Calculated properties

RbAsS2 [Cc, monoclinic]
functional: GGA-PBEsol
static dielectric constant κ: 7.9

Ba4SrO5 [I4/m, tetragonal]
functional: r2SCAN+D4
static dielectric constant κ: 48.9

MgZnS2 [P-4m2, tetragonal], (001) plane strained biaxially by +1%
functional: GGA-PBEsol
static dielectric constant κ: 7.9

K3RbTl4S4 [P3m1, trigonal]
functional: GGA-PBEsol
static dielectric constant κ: 10.0

Sr3Ga3Ge2SbO14 [P321, trigonal]
functional: GGA-PBEsol
static dielectric constant κ: 15.7

MgCdZnTe3 [Imm2, orthorhombic]
functional: r²SCAN
static dielectric constant κ: 9.5

MgYScHfO6 [R3, rhombohedral]
functional: r²SCAN
static dielectric constant κ: 15.9

phenacite-type germanium nitride, under an applied pressure of 5 GPa
functional: r2SCAN+D3(BJ)-ATM
static dielectric constant κ: 9.3
measured: Ge3N4 (amorphous): static permittivity = 8 (CVD film)